Computed values

compound; case; functional; remark; result
In-Ga-Zn oxide (amorphous, 1:3:2 metal atomic ratio); "Ga atom (bonded to 4 O; to 5 O without the defect; 2.97 Å from the defect) at interstitial H (charge -1; as H on metal; nearest metals Zn at 1.7 Å, Zn at 1.7 Å, Ga at 2.6 Å, Ga at 3.0 Å and Zn at 3.6 Å)"; HSE06 on r²SCAN geometries; "such values missed their lab check; a learned potential made the glass; usually not the lowest form at this charge"; gallium-71 quadrupolar coupling C_Q -21.0 MHz
amorphous Ga-Zn mixed oxide with a molar Ga-to-Zn ratio of 5:1; "Ga atom (bonded to 5 O; to 6 O without the defect; 3.30 Å from the defect) at an O vacancy (charge 0; the missing O was bonded to 3 Ga; nearest metals Ga at 1.4 Å, Ga at 1.6 Å, Ga at 2.6 Å, Ga at 3.3 Å and Ga at 3.3 Å)"; LAK on r²SCAN geometries; "such values missed their lab check; a learned potential made the glass; includes a lasting rearrangement of the glass; the sign means little, as η is near 1"; gallium-71 quadrupolar coupling C_Q 21.6 MHz
In-Ga-Zn oxide (amorphous, 1:1:4 metal atomic ratio); "Ga atom (bonded to 4 O; 3.73 Å from the defect) at an O vacancy (charge +2; the missing O was bonded to 1 In and 2 Zn; nearest metals Zn at 1.9 Å, Zn at 2.2 Å, Zn at 2.6 Å, In at 3.0 Å and In at 3.4 Å)"; LAK on r²SCAN geometries; "such values missed their lab check; a learned potential made the glass"; gallium-71 quadrupolar coupling C_Q 15.1 MHz
amorphous Ga-Zn mixed oxide with a molar Ga-to-Zn ratio of 1:2; "Ga atom (bonded to 4 O; 2.46 Å from the defect) at interstitial H (charge +1; as a hydroxyl; nearest metals Zn at 2.3 Å, Zn at 2.4 Å, Ga at 2.5 Å, Zn at 2.5 Å and Zn at 2.5 Å)"; r²SCAN; "such values missed their lab check; a learned potential made the glass"; "gallium-71 quadrupolar coupling C_Q -12.4 MHz; asymmetry parameter η of the electric field gradient tensor 0.43"
amorphous Ga-Zn oxide (Ga:Zn = 2:1); "Ga atom (bonded to 4 O; to 5 O without the defect; 2.53 Å from the defect) at an O vacancy (charge 0; the missing O was bonded to 2 Ga and 2 Zn; nearest metals Zn at 1.6 Å, Zn at 1.6 Å, Ga at 1.9 Å, Ga at 2.5 Å and Ga at 3.5 Å)"; r²SCAN; "such values missed their lab check; a learned potential made the glass"; "gallium-71 quadrupolar coupling C_Q 23.4 MHz; asymmetry parameter η of the electric field gradient tensor 0.54"
amorphous In-Ga mixed oxide with a molar In-to-Ga ratio of 1:2; "Ga atom (bonded to 5 O; 3.07 Å from the defect) at interstitial H (charge +1; as a hydroxyl; nearest metals Ga at 2.4 Å, Ga at 2.4 Å, Ga at 3.0 Å, Ga at 3.1 Å and In at 3.4 Å)"; HSE06 on r²SCAN geometries; "such values missed their lab check; a learned potential made the glass"; gallium-71 quadrupolar coupling C_Q -25.6 MHz
amorphous In-Ga-Zn oxide (In:Ga:Zn = 1:4:1); Ga atom (bonded to 4 O at 1.83 to 1.89 Å) (the lower in coupling of 2 such), defect-free, quenched sample 3; r²SCAN with semicore states; "such values missed their lab check; a learned potential made the glass"; gallium-71 quadrupolar coupling C_Q -20.0 MHz
amorphous Ga-Zn oxide (Ga:Zn = 1:1); "Ga atom (bonded to 4 O; 3.55 Å from the defect) at an O vacancy (charge +2; the missing O was bonded to 2 Ga and 1 Zn; nearest metals Zn at 2.0 Å, Ga at 2.2 Å, Ga at 2.9 Å, Zn at 3.3 Å and Ga at 3.5 Å)"; r²SCAN; "such values missed their lab check; a learned potential made the glass"; "gallium-71 quadrupolar coupling C_Q -17.6 MHz; asymmetry parameter η of the electric field gradient tensor 0.67"
a-Ga2O3; "Ga atom (with a share of the trapped electrons; neighbours O at 1.89, 1.90 and 1.91 Å; nearest metal Ga at 2.43 Å; 1.56 Å from the defect) at an O vacancy (charge 0; the missing O was bonded to 3 Ga; nearest metals Ga at 1.4 Å, Ga at 1.6 Å, Ga at 2.3 Å, Ga at 3.1 Å and Ga at 3.6 Å)"; r²SCAN; "such values missed their lab check; a learned potential made the glass"; "gallium-71 quadrupolar coupling C_Q 28.3 MHz; asymmetry parameter η of the electric field gradient tensor 0.61"
amorphous In-Ga mixed oxide with a molar In-to-Ga ratio of 2:1; "Ga atom (with a share of the trapped electrons; neighbours O at 1.90, 1.91, 2.07 and 2.12 Å; nearest metal Ga at 2.60 Å; 1.85 Å from the defect) at an O vacancy holding one H (charge -1; as H on metal; the missing O was bonded to 1 In and 2 Ga; nearest metals Ga at 1.8 Å, Ga at 2.0 Å, In at 2.4 Å, Ga at 2.8 Å and In at 3.1 Å)"; LAK on r²SCAN geometries; "such values missed their lab check; a learned potential made the glass; it may ionize in a larger cell; metals trap two of the electrons, and in HSE06 such forms are almost never as stable as charge +1"; "gallium-71 quadrupolar coupling C_Q -23.0 MHz; asymmetry parameter η of the electric field gradient tensor 0.35"
amorphous In-Ga mixed oxide with a molar In-to-Ga ratio of 1:5; "Ga atom (bonded to 4 O; 3.37 Å from the defect) at interstitial H (charge +1; as a hydroxyl; nearest metals Ga at 2.4 Å, Ga at 2.5 Å, Ga at 2.6 Å, Ga at 3.0 Å and Ga at 3.4 Å)"; LAK on r²SCAN geometries; "such values missed their lab check; a learned potential made the glass"; gallium-71 quadrupolar coupling C_Q 21.4 MHz
In-Ga-Zn oxide (amorphous, 4:1:1 metal atomic ratio); "Ga atom (bonded to 4 O; 3.28 Å from the defect) at interstitial H (charge -1; as a hydroxyl; nearest metals In at 2.6 Å, In at 2.7 Å, In at 2.8 Å, Zn at 3.2 Å and In at 3.2 Å)"; HSE06 on r²SCAN geometries; "such values missed their lab check; a learned potential made the glass; it may ionize in a larger cell; metals trap two of the electrons, and in HSE06 such forms are almost never as stable as charge +1"; gallium-71 quadrupolar coupling C_Q -14.9 MHz
In-Ga-Zn oxide (amorphous, 2:3:1 metal atomic ratio); "Ga atom (bonded to 4 O; 3.69 Å from the defect) at interstitial H (charge -1; as a hydroxyl; nearest metals Ga at 2.3 Å, In at 2.7 Å, In at 2.8 Å, In at 3.1 Å and Ga at 3.2 Å)"; r²SCAN; "such values missed their lab check; a learned potential made the glass; it may ionize in a larger cell; metals trap two of the electrons, and in HSE06 such forms are almost never as stable as charge +1"; "gallium-71 quadrupolar coupling C_Q 15.7 MHz; asymmetry parameter η of the electric field gradient tensor 0.21"
In-Ga-Zn oxide (amorphous, 2:1:3 metal atomic ratio); "Ga atom (bonded to 4 O; 3.29 Å from the defect) at an O vacancy (charge +2; the missing O was bonded to 1 Ga and 2 Zn; nearest metals Zn at 2.0 Å, Ga at 2.4 Å, Zn at 2.7 Å, Zn at 2.8 Å and Ga at 3.3 Å)"; LAK on r²SCAN geometries; "such values missed their lab check; a learned potential made the glass; includes a lasting rearrangement of the glass"; gallium-71 quadrupolar coupling C_Q 9.2 MHz
amorphous In-Ga mixed oxide with a molar In-to-Ga ratio of 1:1; "Ga atom (neighbours O at 1.84, 1.92, 1.95 and 2.09 Å; H at 1.63 Å; nearest metal Ga at 3.02 Å; 1.63 Å from the defect) at an O vacancy holding two H (charge 0; as two H on metals; the missing O was bonded to 2 In and 1 Ga; nearest metals Ga at 1.7 Å, In at 2.2 Å, In at 2.2 Å, In at 3.6 Å and Ga at 3.7 Å)"; HSE06 on r²SCAN geometries; "such values missed their lab check; a learned potential made the glass"; "gallium-71 quadrupolar coupling C_Q -18.7 MHz; asymmetry parameter η of the electric field gradient tensor 0.69"
amorphous In-Ga mixed oxide with a molar In-to-Ga ratio of 3:1; "Ga atom (bonded to 4 O; 3.87 Å from the defect) at interstitial H (charge -1; as H on metal; nearest metals Ga at 1.7 Å, In at 2.0 Å, Ga at 2.6 Å, In at 3.6 Å and Ga at 3.7 Å)"; r²SCAN; "such values missed their lab check; a learned potential made the glass; usually not the lowest form at this charge"; "gallium-71 quadrupolar coupling C_Q 10.0 MHz; asymmetry parameter η of the electric field gradient tensor 0.62"